DFT results

compound	space group	method	softest optical mode frequency at q = 0 (negative if unstable) [cm⁻¹]
LaRuZn<sub>4</sub>	F-43m	HSE	83.10
SrRhO3	P63/mmc	HSE	-618.1
La2OsRu2Ni	C2/m	MACE-MPA-0 (machine-learned potential)	54.39
SrBaSe2O8	P-3m1, #164	GGA-PBEsol	-46.63
HfPtGe	P-62m	GGA-PBEsol	18.09
InMn2Rh3	P4/mmm	PET-OMat-S (machine-learned potential)	98.91
Y<sub>3</sub>TaS<sub>7</sub>	Cmcm	MACE-MPA-0 (machine-learned potential)	-70.30
Cs<sub>5</sub>CoSO<sub>2</sub>	P4/mmm	PET-OMat-S (machine-learned potential)	-130.5